{"compound": "CCuNS", "space_group": "#186", "system": "Rh_Cu defect, x_Rh = 25%", "method": "DFT-HSE06", "remark": "doubtful", "total magnetization of the cell [μB]": 0.222, "maximum site-projected spin moment [μB]": 0.258}
{"compound": "BrCl3Sb", "space_group": "#1", "system": "neutral V_Cl defect (site 4 of 6), 30-atom supercell", "method": "rMS-RPBEl", "total magnetization of the cell [μB]": 0.999, "maximum site-projected spin moment [μB]": 0.213}
{"compound": "Cd5SSe4", "space_group": "#82", "system": "neutral V_Cd defect (next to 1 S and 3 Se), 30-atom supercell", "method": "DFT-PBEsol", "remark": "doubtful", "total magnetization of the cell [μB]": 0.309, "maximum site-projected spin moment [μB]": 0.032}
{"compound": "NiBF5", "space_group": "C2/c", "system": "S substituting for F (site 1 of 3), 1 in 20", "method": "DFT-PBEsol", "remark": "not the ground state", "total magnetization of the cell [μB]": 9, "maximum site-projected spin moment [μB]": 1.695}